Within PBE0-D3(BJ), the gas-phase reaction Y(OSiMe3)3 → Y(OSiMe3)2 + OSiMe3 is found to have a Y-O distance to the leaving ligand in the reactant of 2.042 Å, a total Wiberg-Mayer bond order to the leaving ligand of 0.85, a relaxed force constant of the bond that breaks of 273 N/m, a Bader charge on the leaving ligand in the reactant of -0.76 e and an electronic dissociation energy to unrelaxed fragments of 534 kJ/mol.

the gas-phase reaction YCp2(OEt) → YCp2 + OEt was studied in PBE0-D3(BJ), where its Y-O distance to the leaving ligand in the reactant equals 2.015 Å, its total Wiberg-Mayer bond order to the leaving ligand equals 0.95, its relaxed force constant of the bond that breaks equals 288 N/m, its Bader charge on the leaving ligand in the reactant equals -0.73 e and its electronic dissociation energy to unrelaxed fragments equals 477 kJ/mol.